Computed values

crystal, space group, system, functional, remark, conduction-band effective mass [m_e]
ordered Ga₀.₈Al₀.₂P, R3m, -, DFT (LDA), -, 0.39
GaAlS₃, R3c, -, r²SCAN+D4, -, 0.50
ordered Mg₀.₅Zn₀.₅Te, P-4m2, -, RPBE, -, 0.13
Li₄SrB₂O₆, P4₂/mnm, -, DFT (PBE), -, 0.59
Na3LiGe8N12, Cm, -, DFT (PBEsol), -, 0.28
boron nitride (BN), P-6m2, "isolated sheet, 2 monolayers", r²SCAN+rVV10, doubtful: two programs disagree under rev-vdW-DF2, 0.48
ordered InSe₀.₅S₀.₅, P6₃mc, -, PBEsol+D3(BJ), -, 0.09
ordered Ba₀.₅Sr₀.₅Hf₀.₅Ti₀.₅O₃, Pmm2, -, DFT (PBEsol), -, 0.63